Crystal; Symmetry; Case; Method; Ionization potential (IP) [eV]
rhombohedral KBiS₂ (potassium bismuth sulfide); #166; (112̄0) facet, film thickness 6.1 Å; PBE0@PBE; 5.0
wurtzite-derived zinc silicon nitride; -; (100) facet, film thickness 10.5 Å; DFT (PBEsol); 5.6
hexagonal ordered Mg₀.₅Zn₀.₅Se; #186; (101̄0) facet, film thickness 7.2 Å; AM05; 6.0
tetragonal ordered Sc₀.₆Ga₀.₄N; #139; (110) facet, film thickness 6.6 Å; DFT (PBEsol); 4.0
trigonal ordered In₀.₅Ga₀.₅Sb; #156; (112̄0) facet, film thickness 4.5 Å; HSE06 hybrid DFT; 5.4
rock-salt MgS; Fm-3m; (110) surface, 14.6 Å film; DFT (PBEsol); 5.1
chalcopyrite CuBS₂; -; (110) facet, film thickness 7.0 Å; revTPSS; 5.4
hexagonal AgRhO₂; #194; (101̄0) facet, film thickness 10.6 Å; PW91; 4.7